Compound  Symmetry  Theory  Result
YHf₂P₃ (yttrium hafnium phosphide)  Immm  r2SCAN meta-GGA  elastic constant (C44) 53.6 GPa; elastic constant (C55) 137 GPa; elastic constant (C66) 57.4 GPa
Ca-V-Al compound CaV₂Al₂₀  Fd3̄m  r2SCAN meta-GGA  elastic constant (C11) 175 GPa; elastic constant (C12) 57.7 GPa; elastic constant (C44) 72.1 GPa
PbS₂C₂N₂  C2/c  r2SCAN+rVV10  elastic constant (C11) 52.5 GPa; elastic constant (C12) 34.3 GPa; elastic constant (C13) 18.4 GPa; elastic constant (C22) 60.8 GPa; elastic constant (C23) 25.0 GPa; elastic constant (C33) 54.2 GPa
MgZr4Te8  C2/m  r2SCAN+rVV10  elastic constant (C46) -5.2 GPa
Au₂Ta₄CN  P3̄m1  r2SCAN meta-GGA  elastic constant (C11) 354 GPa; elastic constant (C12) 156 GPa; elastic constant (C13) 183 GPa; elastic constant (C33) 379 GPa; elastic constant (C44) 93.7 GPa; elastic constant (C14) -2.4 GPa
BaHfAs₂O₈  C2/m  r2SCAN meta-GGA  elastic constant (C46) -13.6 GPa
C12H15ClO3  P-1  r2SCAN+rVV10  elastic constant (C24) 1.5 GPa; elastic constant (C25) -1.0 GPa; elastic constant (C26) -2.8 GPa; elastic constant (C34) 1.5 GPa; elastic constant (C35) 10.4 GPa; elastic constant (C36) 2.6 GPa
SrLaMnSnO6  P1  r2SCAN+U  elastic constant (C11) 259 GPa; elastic constant (C12) 102 GPa; elastic constant (C13) 119 GPa; elastic constant (C22) 221 GPa; elastic constant (C23) 93.9 GPa; elastic constant (C33) 274 GPa